Simulation summary

- AlTi$_{3}$O (Cmcm), neutral Al antisite on the Ti site (15-fold site), 30-atom supercell, elemental reference states: DFT (LDA) (remark: doubtful: it includes the strain energy of another functional's geometry) defect formation energy 1.09 eV
- IrYSi (Pnma), neutral Ir antisite on the Y site, 24-atom supercell, elemental reference states: DFT-HSE06 (remark: doubtful: it includes the strain energy of another functional's geometry) defect formation energy 2.10 eV
- Mo$_{5}$W$_{2}$ (I4/mmm), neutral W antisite on the Mo site (next to 8 W), in the tungsten-rich limit, using a cell of 35 atoms: DFT-r2SCAN defect formation energy 0.03 eV
- FeAgI$_{4}$ (I$\bar{4}$), neutral Fe vacancy, 30-atom supercell, elemental reference states: SCAN+rVV10 (remark: not the ground state; doubtful: it includes the strain energy of another functional's geometry) defect formation energy 2.99 eV
- CuScCaSe$_{3}$ (P2$_{1}$/m), neutral interstitial Li atom, 24-atom supercell, elemental reference states: DFT-PBEsol defect formation energy -0.58 eV
- Sc6PTe3Se2 (C2/m), neutral Te-on-Se antisite, 36-atom cell, from the pure elements: SOGGA (remark: doubtful: it includes the strain energy of another functional's geometry) defect formation energy 0.93 eV
- Ir$_{2}$Yb (Fd$\bar{3}$m), neutral Yb antisite on the Ir site, in the iridium-rich limit, using a cell of 24 atoms: r2SCAN-L (remark: doubtful: it includes the strain energy of another functional's geometry) defect formation energy 3.20 eV
- Al$_{5}$Rh$_{4}$Ir (P4/mmm), neutral interstitial H atom, 40-atom supercell, elemental reference states: MACE-MPA-0 (machine-learned potential) defect formation energy 0.96 eV
- WV$_{6}$Ge (Amm2), neutral Ge antisite on the vanadium site (site 3 of 4), 32-atom supercell, elemental reference states: AM05 (remark: doubtful: it includes the strain energy of another functional's geometry) defect formation energy 0.20 eV
- CdBeMg$_{2}$S$_{4}$ (R3m), neutral Mg antisite on the Be site (site 1 of 2), 64-atom supercell, elemental reference states: PET-OMat-S (machine-learned potential) defect formation energy -1.37 eV
- AcAuAsH (P3m1), neutral Ac vacancy, 32-atom cell, from the pure elements: rSCAN (remark: doubtful: it includes the strain energy of another functional's geometry) defect formation energy 5.63 eV
- TaZrC$_{2}$ (R$\bar{3}$m), neutral Ta vacancy, 32-atom supercell, elemental reference states: DFT-PBEsol defect formation energy 6.30 eV
- Pt$_{4}$Sr$_{2}$Si$_{3}$ (C2), neutral Si antisite on the Pt site (3-fold site), 36-atom supercell, elemental reference states: PET-MAD-S 1.6 (machine-learned potential) defect formation energy 1.69 eV
- MgCa$_{3}$O$_{4}$ (P4/mmm), neutral O vacancy (next to 2 Ca and 4 Mg), 32-atom supercell, elemental reference states: revTPSS (remark: doubtful: it includes the strain energy of another functional's geometry) defect formation energy 5.95 eV
- La3Pt7Ag2 (C2/m), neutral Ag vacancy, 36-atom cell, from the pure elements: optPBE-vdW (remark: doubtful: it includes the strain energy of another functional's geometry) defect formation energy -0.24 eV
- Ga$_{7}$InP$_{2}$As$_{6}$ (Cmm2), neutral In antisite on the Ga site (site 1 of 5), 32-atom supercell, elemental reference states: r2SCAN+D4 defect formation energy 0.27 eV
- Ga$_{3}$In$_{2}$P$_{4}$As (Cm), neutral In vacancy (next to 3 As and 1 P), 30-atom supercell, elemental reference states: DFT-PBEsol defect formation energy 2.10 eV
- Ga2AsSb (P21), neutral Sb vacancy, 32-atom cell, from the pure elements: MACE-MPA-0 (machine-learned potential) defect formation energy 0.43 eV
- In$_{2}$AgNaTe$_{4}$ (I$\bar{4}$), neutral Ag antisite on the In site (site 2 of 2), 32-atom supercell, elemental reference states: DFT (LDA) (remark: doubtful: it includes the strain energy of another functional's geometry) defect formation energy 2.00 eV
- Hf$_{4}$SSe$_{7}$ (Pm), neutral native Hf interstitial, 24-atom supercell, elemental reference states: PET-OMat-S+D3(BJ) (machine-learned potential) defect formation energy -1.16 eV
- TiTa$_{2}$Ba$_{3}$O$_{9}$ (P$\bar{3}$m1), neutral Ti antisite on the Ta site, 45-atom supercell, elemental reference states: DFT-PBEsol defect formation energy -1.37 eV
- Hf$_{2}$ScYP$_{4}$ (P2/m), neutral Hf antisite on the Sc site, 32-atom supercell, elemental reference states: DFT-r2SCAN defect formation energy 0.93 eV
- PtSn$_{2}$TiSe$_{8}$ (P1), neutral Ti antisite on the Sn site (site 1 of 2), 24-atom supercell, elemental reference states: DFT-HSE06 (remark: doubtful: it includes the strain energy of another functional's geometry) defect formation energy -1.74 eV
- Ag4Cu3 (R-3m), neutral Ag-on-Cu antisite (next to 12 Cu), 28-atom cell, Ag-rich: DFT (LDA) (remark: doubtful: it includes the strain energy of another functional's geometry) defect formation energy -0.02 eV